First-principles data

[GGA-PBEsol] CuPt5P (P4/mmm): electronic DOS in a window of about ±0.4 eV centered on the Fermi energy = 0.749 states/eV per atom
[HSE] GaBaP2O8 (C2/m): electronic DOS in a window of about ±0.4 eV centered on the Fermi energy = 0.433 states/eV per atom
[GGA-PBEsol] Au4SrBa3 (Im-3m), neutral barium vacancy (VBa), 32-atom supercell: electronic DOS in a window of about ±0.4 eV centered on the Fermi energy = 0.675 states/eV per atom
[GGA-PBEsol] InSb2Se, freestanding sheet: electronic DOS in a window of about ±0.4 eV centered on the Fermi energy = 0.427 states/eV per atom
[HSE] InPdCa (P31m): electronic DOS in a window of about ±0.4 eV centered on the Fermi energy = 0.410 states/eV per atom
[r²SCAN] Al6AgCa (P4/mmm): electronic DOS in a window of about ±0.4 eV centered on the Fermi energy = 0.227 states/eV per atom
[vdW-DF] Cu2Ag3CdMg2 (C222): electronic DOS in a window of about ±0.4 eV centered on the Fermi energy = 0.284 states/eV per atom
[GGA-PBEsol] Ti2Zr2HfN5 (Immm), neutral titanium antisite on the zirconium site (TiZr), 50-atom supercell: electronic DOS in a window of about ±0.4 eV centered on the Fermi energy = 0.401 states/eV per atom
[GGA-PBEsol] Ni3NbCa2As4 (C222), scandium incorporated on the calcium sublattice (ScCa), 1 in every 6 substituted: electronic DOS in a window of about ±0.4 eV centered on the Fermi energy = 0.501 states/eV per atom
[DFT-LDA] 4H-elemental silver, substitutional tungsten impurity (WAg) (site 1 of 2), 1 in every 36 substituted (remark: doubtful): electronic DOS in a window of about ±0.4 eV centered on the Fermi energy = 0.358 states/eV per atom
[HSE] Al4Ag5 (I4/mmm): electronic DOS in a window of about ±0.4 eV centered on the Fermi energy = 0.292 states/eV per atom
[DFT-LDA] RhMo5Nb6 (C2/m): electronic DOS in a window of about ±0.4 eV centered on the Fermi energy = 0.618 states/eV per atom
[SG4] Mo6TaTi2 (C2/m), neutral molybdenum vacancy (VMo) (14-fold site), 27-atom supercell: electronic DOS in a window of about ±0.4 eV centered on the Fermi energy = 0.984 states/eV per atom
[vdW-DF-cx] RuGa2Al6 (P31m), neutral Ga-on-Al antisite (13-fold site), 27-atom cell: electronic DOS in a window of about ±0.4 eV centered on the Fermi energy = 0.284 states/eV per atom
[r²SCAN] Co2MnSi (P4/mmm), neutral silicon vacancy (VSi), 32-atom supercell: electronic DOS in a window of about ±0.4 eV centered on the Fermi energy = 0.493 states/eV per atom, net spin magnetisation per cell = 36.06 μB, maximum atom-resolved spin moment = 3.097 μB
[optB86b-vdW] Nb4Ta3N7 (Amm2): electronic DOS in a window of about ±0.4 eV centered on the Fermi energy = 0.121 states/eV per atom